DD-PBE0 on HSE06 geometries gives a nearest-neighbor Y_Al–Ca_Al pair in sapphire (aluminum(III) oxide) (charge 0, spin 1/2, about C1 symmetry, nucleus: Al with 6 O at 1.85 to 1.98 Å, 1.87 Å from the atom with the most spin) (remark: the isotropic part lacks core polarization) an isotropic hyperfine parameter a for ²⁷Al of -17.0 MHz and an axial part b of the aluminum-27 hyperfine interaction (A∥ = A_iso + 2b) of 0.87 MHz. HSE predicts that Ga on Al's site next to Ge on Al's site in wurtzite AlN (P63mc) (charge 0, spin 1/2, about Cs symmetry, nucleus: Al with 4 N at 1.86 to 1.89 Å, 3.19 Å from the atom with the most spin) (remark: this charge is never the stable one; the isotropic part lacks core polarization) has an isotropic hyperfine parameter a for ²⁷Al of 21.5 MHz and an axial part b of the aluminum-27 hyperfine interaction (A∥ = A_iso + 2b) of 2.09 MHz.